Compound  Symmetry  Case  experiment  Method  Work function Φ [eV]
NbTi  No. 221  (110) face  -  DFT (r2SCAN)  4.46
CsCl-type PdMg  No. 221  (211) face  -  DFT (r2SCAN)  3.90
Zr2SrTeS3  No. 139  (001) face  -  r²SCAN+rVV10  4.55
beta1-ZnNi  -  (101) face, treated as non-magnetic  -  DFT (PBE)  4.76
Pt2Hf  No. 62  (100) face  -  DFT (r2SCAN)  4.15
ZnNi2Mg3La3  No. 189  (10-10) face, treated as non-magnetic  -  DFT (r2SCAN)  2.55
A15 Mo3Ge  Pm-3n  (110) surface  -  DFT (r2SCAN)  4.56
RhBaGe  No. 62  (001) face  -  DFT (r2SCAN)  2.12
Th4BaN5  No. 129  (001) face  -  r²SCAN+rVV10  2.50
AuMg3  No. 194  (10-11) face  -  DFT (r2SCAN)  3.37
C15 W2Hf  -  (100) face  -  DFT (r2SCAN)  3.99
full-Heusler AlAu2Sc  -  (331) face  -  r²SCAN+rVV10  4.38
Pd2YLu  No. 225  (110) face  -  DFT (r2SCAN)  3.31
Ir2Ba  No. 227  (111) face  -  DFT (PBE)  2.06
Th3Ba2Ge4  No. 164  (0001) face  -  DFT (r2SCAN)  2.34
AuNd2Si3  No. 44  (100) face  -  DFT (r2SCAN)  3.38
ReThSi  No. 129  (001) face  -  DFT (PBE)  2.51
HfSi2  No. 70  (001) face  HfSi2 (Cmcm): work function = 4.51 eV (298 K)  DFT (r2SCAN)  3.44
Cu3Au-type InLa3  -  (111) face  -  DFT (r2SCAN)  3.06
ThCr2Si2-type Co2SrSi2  No. 139  (001) face, treated as non-magnetic  -  DFT (r2SCAN)  1.72
Sr3Pd2As2  Immm  (001) surface  -  DFT (r2SCAN)  2.01
AuCd-type PtMo  -  (101) face  -  DFT (PBE)  4.37
CrB-type GaSc  -  (010) face  -  DFT (PBE)  3.31
ScBa3Te2Se3  No. 193  (21-30) face  -  r²SCAN+rVV10  2.25